{"formula": "SrPtSi", "sg": "P213", "case": "(210) surface", "xc": "DFT (r2SCAN)", "surface energy γ [J m⁻²]": 1.16}
{"formula": "LiPt(0001)", "sg": "P-6m2", "xc": "DFT (r2SCAN)", "surface energy γ [J m⁻²]": 1.24}
{"formula": "LuMgCuAs₂(10-11)", "sg": "P3m1", "xc": "DFT (r2SCAN)", "remark": "may be polar", "surface energy γ [J m⁻²]": 0.67}
{"formula": "Ba₈GaRh₇F₄₀(010)", "sg": "P-1", "xc": "DFT (r2SCAN)", "remark": "may be polar", "surface energy γ [J m⁻²]": 0.57}
{"formula": "Ti₆In₂O(100)", "sg": "C2/m", "xc": "DFT (r2SCAN)", "surface energy γ [J m⁻²]": 1.68}
{"formula": "SrCu₉Si₂(210)", "sg": "I4₁/amd", "xc": "DFT (r2SCAN)", "surface energy γ [J m⁻²]": 1.29}
{"formula": "cesium lead bromide(102)", "sg": "Pnma", "xc": "r2SCAN+rVV10", "surface energy γ [J m⁻²]": 0.23}
{"formula": "Mo3Zn3N", "sg": "Fd-3m", "case": "(211) surface", "xc": "DFT-PBEsol", "surface energy γ [J m⁻²]": 2.30}
{"formula": "Zr₂HgN(0001)", "sg": "P6₃/mmc", "xc": "DFT (r2SCAN)", "surface energy γ [J m⁻²]": 1.71}
{"formula": "In₄AsP₃(331)", "sg": "P-43m", "xc": "DFT (r2SCAN)", "remark": "may be polar", "surface energy γ [J m⁻²]": 0.85}
{"formula": "Mn₃Al₂B₂(131)", "sg": "Cmmm", "xc": "DFT (r2SCAN)", "surface energy γ [J m⁻²]": 1.95}
{"formula": "ScRh₃B(210)", "sg": "Pm-3m", "xc": "r2SCAN+rVV10", "surface energy γ [J m⁻²]": 2.72}
{"formula": "Ag₂HfBr₆(01-15)", "sg": "R-3", "xc": "r2SCAN+D4", "surface energy γ [J m⁻²]": 0.15}
{"formula": "Bi4Cu4W7O29(SO3)", "sg": "P1", "case": "(100) surface", "xc": "DFT (r2SCAN)", "remark": "perhaps lowered by a distortion", "surface energy γ [J m⁻²]": 0.47}
{"formula": "Zr₃SiO(132)", "sg": "Cmcm", "xc": "DFT-PBEsol", "surface energy γ [J m⁻²]": 1.98}
{"formula": "Hf₂Ni₇(010)", "sg": "C2/m", "case": "spin polarisation off", "xc": "DFT (r2SCAN)", "surface energy γ [J m⁻²]": 2.57}